* SiGeN2O (P21, No. 4), (100) facet, 19.1 Å thick: DFT-r2SCAN ionization potential 7.00 eV
* gamma-InSe (R3m), sheet, 3 layers: PBE+D3(BJ) ionization potential 5.47 eV
* TiZnO2Cl2, 2D sheet: DFT-HSE06 (remark: doubtful) ionization potential 8.44 eV
* Mg4ZnO5 (C2/m), (100) surface, 4.3 Å film: SCAN ionization potential 4.52 eV
* MoWSO3, 2D sheet: DFT-PBEsol (remark: doubtful) ionization potential 5.18 eV
* CsCdBr3 (cesium cadmium bromide) (P63/mmc, No. 194), (10-10) facet, 6.6 Å thick: DFT-r2SCAN ionization potential 6.05 eV
* Al3SbAs2 (P3m1, No. 156), (11-20) facet, 4.2 Å thick: HSE06@PBE ionization potential 5.83 eV
* Zn2CdSe3 (Imm2, No. 44), (010) facet, 12.5 Å thick: DFT-PBE ionization potential 5.72 eV
* NbScN2Br2, 2D sheet: DFT-PBEsol (remark: doubtful) ionization potential 6.89 eV
* tetradymite (Bi2Te2S), 2D sheet, 1L: r2SCAN+rVV10 ionization potential 5.67 eV
* TiCdBr6, 2D sheet: DFT-PBE ionization potential 7.07 eV
* SnO (tin monoxide), 2D sheet: DFT-PBEsol ionization potential 5.46 eV
* ordered AlP0.5As0.5 (R3m, No. 160), (11-20) facet, 7.9 Å thick: DFT-PBE ionization potential 5.53 eV
* Ga2CS (R3m, No. 160), (11-20) facet, 7.0 Å thick: PBE+D3(BJ) ionization potential 5.24 eV
* ordered Mg0.5Zn0.5Se, (11-20) thin film, approx. thickness: 8 Å, orientation: {110} (parent cubic basis): HSE06+D3(BJ)-ATM ionization potential 6.61 eV
* HgS (mercury sulfide), (110) thin film, thickness: approx. 12 Å: DFT-PBEsol ionization potential 5.51 eV